Computed values

Co adatom on freestanding monolayer 1T-SnS2; HSE06 (remark: a charge is only barely stable); most stable charge state for EF at midgap: 1 e; maximum stable charge state: 2 e; most negative stable charge state: 0.00 e
N adatom on free-standing monolayer GaSe; r2SCAN+rVV10; most stable charge state for EF at midgap: 0.00 e
titanium adatom defect on an unsupported 2H-WS2 monolayer with 2% in-plane biaxial tensile strain; dielectric-dependent range-separated hybrid r2SCAN; most stable charge state for EF at midgap: 0.00 e; maximum stable charge state: 2 e; most negative stable charge state: 0.00 e
Al at the Ge site of monolayer GeS in its puckered, phosphorene-type phase (free-standing); HSE06; most stable charge state for EF at midgap: 0.00 e; maximum stable charge state: 1 e; most negative stable charge state: -1 e
Cr substituting for W in free-standing monolayer 2H-WTe2; HSE06; most stable charge state for EF at midgap: 0.00 e; maximum stable charge state: 0.00 e; most negative stable charge state: -1 e
Pt adatom on freestanding monolayer 1T-PtS2; HSE06; most stable charge state for EF at midgap: 0.00 e; maximum stable charge state: 1 e; most negative stable charge state: -1 e
substitutional Ta at the W site in a freestanding 2H-WSe2 monolayer under a tensile biaxial strain of 4%; dielectric-dependent range-separated hybrid r2SCAN (remark: a charge is only barely stable); most stable charge state for EF at midgap: -1 e; maximum stable charge state: 1 e; most negative stable charge state: -1 e
hafnon (hafnium orthosilicate), Ir(Si) center, atoms exchanged with reservoirs of the pure elements; HSE06 (remark: a hybrid suits this metal reservoir poorly; not checked against measurements); stable charge state q at midgap EF: 0.00 e; E_f(q = +2, EF = E_VBM): 6.59 eV; E_f(q = +1, EF = E_VBM): 7.97 eV; E_f(q = -1, EF = E_VBM): 14.02 eV; E_f(q = -2, EF = E_VBM): 19.08 eV; E_f(q = -4, EF = E_VBM): 29.91 eV